Computed values

Formula & Space group & Case & Theory & Remark & Result \\
\hline
Sb$_3$AsP$_3$I$_3$ & - & 2D sheet & DFT (PBEsol) & doubtful: it includes the strain energy of another functional's geometry & E$_{mix}$ (reference: As$_4$P$_3$I$_3$ and Sb$_4$P$_3$I$_3$ sheets of the same type) 1.614 meV atom⁻¹ \\
WMo2 & - & (010) film, about 9 Å thick ({110} on the underlying cubic axes), with Re for the outermost Mo & DFT-LDA & - & work function 5.2 eV \\
MoReSn$_2$S$_8$ & Pmm2 & - & PBE+D3(BJ) & - & DOS near E$_F$ (about ±0.4 eV) 0.314 states/eV per atom \\
NaNO2 & Imm2 & (010) surface, 13.5 Å film & DFT (PBEsol) & - & surface energy per unit area 0.3 J/m² \\